HgMg3O4 in Pmn2_1 was studied in r²SCAN+rVV10, where its density equals 5.40 g/cm³, its energy above competing phases equals 145 meV/atom and its cohesive energy equals 4.44 eV/atom.
Within r²SCAN, Sr3B2O6 in R-3c is found to have a density of 4.26 g/cm³, an energy above competing phases of -80 meV/atom and a cohesive energy of 6.24 eV/atom.
Within r²SCAN+rVV10, SbTe in Fm-3m is found to have a density of 6.73 g/cm³, an energy above competing phases of 139 meV/atom, a cohesive energy of 2.62 eV/atom and a states at Fermi level of 0.59 per eV per atom.
SnNi4As3 in P-6m2 was studied in r²SCAN, where its density equals 8.12 g/cm³, its energy above competing phases equals 31 meV/atom, its cohesive energy equals 4.07 eV/atom and its states at Fermi level equals 0.44 per eV per atom.
In the lab, MoSnCu6S8 (hemusite) shows a density of 4.469 g/cm³ (calculated from X-ray cell). hemusite (MoSnCu6S8) was studied in r²SCAN, where its density equals 4.50 g/cm³, its energy above competing phases equals -17 meV/atom and its cohesive energy equals 3.99 eV/atom.
Within r²SCAN+rVV10, MnCa4Se5 in I-4 is found to have a density of 3.11 g/cm³, an energy above competing phases of 302 meV/atom and a cohesive energy of 4.34 eV/atom.
Cu2IrHf3 in P-3m1 was studied in r²SCAN, where its density equals 13.98 g/cm³, its energy above competing phases equals 29 meV/atom and its states at Fermi level equals 0.72 per eV per atom.
Within r²SCAN, TmCo2Ga3 in Cmcm is found to have a density of 9.00 g/cm³, an energy above competing phases of 46 meV/atom and a states at Fermi level of 0.48 per eV per atom.
MnW3B4 in Pmm2 was studied in r²SCAN, where its density equals 13.55 g/cm³, its energy above competing phases equals 5 meV/atom, its cohesive energy equals 6.89 eV/atom and its states at Fermi level equals 0.30 per eV per atom.
Within r²SCAN+rVV10, HfTi2N2 in Immm is found to have a density of 8.22 g/cm³, an energy above competing phases of -14 meV/atom, a cohesive energy of 6.96 eV/atom and a states at Fermi level of 0.40 per eV per atom.
Mo2SeS3 in P21/m was studied in r²SCAN+rVV10, where its density equals 5.41 g/cm³, its energy above competing phases equals 3 meV/atom and its cohesive energy equals 4.92 eV/atom.
When AgP2 (P21/c) is measured, the density is 5.01 g/cm³. AgP2 in P2_1/c was studied in r²SCAN, where its density equals 4.96 g/cm³, its energy above competing phases equals 0 meV/atom and its cohesive energy equals 3.26 eV/atom.
Within r²SCAN, SiSe in Pmna is found to have a density of 3.19 g/cm³, an energy above competing phases of 62 meV/atom and a cohesive energy of 3.93 eV/atom.
Y3InO6 in Ia-3 was studied in r²SCAN, where its density equals 5.47 g/cm³, its energy above competing phases equals 30 meV/atom and its cohesive energy equals 6.52 eV/atom.
Within r²SCAN, In5Pt2Ba in Immm is found to have a density of 9.34 g/cm³, an energy above competing phases of -8 meV/atom, a cohesive energy of 3.85 eV/atom and a states at Fermi level of 0.27 per eV per atom.
CaLaFeSbO6 in P1 was studied in r²SCAN+U, where its density equals 5.94 g/cm³ and its energy above competing phases equals 21 meV/atom.
When GeSe2 (amorphous) is measured, the density is 4.16 g/cm³ (293 K). When GeSe2 (phase not stated) is measured, the cohesive energy is 3.14 eV per atom (heats of formation). Within r²SCAN+rVV10, GeSe2 in P4_2/nmc is found to have a density of 4.99 g/cm³, an energy above competing phases of 31 meV/atom and a cohesive energy of 3.43 eV/atom.
Zn4Ca2Sr in Immm was studied in r²SCAN, where its density equals 3.96 g/cm³, its energy above competing phases equals 28 meV/atom, its cohesive energy equals 1.94 eV/atom and its states at Fermi level equals 0.84 per eV per atom.
Experimentally, La2CaS4 (I-43d) has a density of 4.524 g/cm³. La2CaS4 in I-42d was studied in r²SCAN+rVV10, where its density equals 4.55 g/cm³, its energy above competing phases equals 6 meV/atom and its cohesive energy equals 5.80 eV/atom.
ZnCo2S4 in Fd-3m was studied in r²SCAN, where its density equals 4.70 g/cm³, its energy above competing phases equals 5 meV/atom and its cohesive energy equals 3.89 eV/atom.
Within r²SCAN, CaBr4 in P-1 is found to have a density of 3.74 g/cm³ and a cohesive energy of 2.85 eV/atom.
Cu2SrAs2 in C2/m was studied in r²SCAN, where its density equals 6.45 g/cm³, its energy above competing phases equals -14 meV/atom, its cohesive energy equals 3.67 eV/atom and its states at Fermi level equals 0.22 per eV per atom.
Ir2BrCl5 in Cm was studied in r²SCAN, where its density equals 5.50 g/cm³, its energy above competing phases equals 3 meV/atom and its cohesive energy equals 3.43 eV/atom.
NaInSe2 in R-3m was studied in r²SCAN+rVV10, where its density equals 5.19 g/cm³, its energy above competing phases equals -63 meV/atom and its cohesive energy equals 3.31 eV/atom.